DFT results

Crystal, Space group, Functional, Calculated bandgap [eV]
cubic CsKAgScCl6, No. 216, optB88-vdW, 3.24